Q: What does r2SCAN+SOC give for Pb3SnS2Se2 in Cmmm, no. 65?
A: The enthalpy of formation is -0.5 eV atom⁻¹.

Task: estimate the PET-MAD-S 1.6 (machine-learned potential) result for ordered In0.8Al0.2N in I-4m2, no. 119.
Answer: enthalpy of formation -0.4 eV atom⁻¹

Task: estimate the r2SCAN result for Mg2Pb2SSe3 in P3m1, no. 156.
Answer: enthalpy of formation -1.0 eV atom⁻¹

Task: estimate the PET-OMAD-S (machine-learned potential) result for MgSbS2Br in C2/m, no. 12.
Answer: enthalpy of formation -1.0 eV atom⁻¹

Q: What does r2SCAN give for TaMoGe2Si2 in C2/m, no. 12?
A: The enthalpy of formation is -0.2 eV atom⁻¹.

Task: estimate the MACE-MPA-0 (machine-learned potential) result for Ti4AlC2As in P-6m2, no. 187.
Answer: enthalpy of formation -0.8 eV atom⁻¹

Q: What does r2SCAN give for GdSc5TeO12 in P1, no. 1?
A: The enthalpy of formation is -3.3 eV atom⁻¹.

Q: What does vdW-DF-C09 give for Al5P2As3 in C2?
A: The enthalpy of formation is -0.5 eV atom⁻¹.

Q: What does MS2 give for Ag10InSn in C2/m, no. 12 (remark: doubtful: it includes the strain energy of another functional's geometry)?
A: The enthalpy of formation is 0.0 eV atom⁻¹.

Q: What does optPBE-vdW give for YVCu2Te4 in P2/m, no. 10?
A: The enthalpy of formation is -0.5 eV atom⁻¹.

Q: What does r2SCAN+D3(BJ)-ATM give for Li2O in P4_2/mnm, no. 136?
A: The enthalpy of formation is -2.0 eV atom⁻¹.
Experiment gives Li2O (fluorite type, Fm-3m) a formation enthalpy of -142.4 kcal/mol (298 K).

Task: estimate the HSE06 result for SrZnF5 in C2/c, no. 15.
Answer: enthalpy of formation -2.6 eV atom⁻¹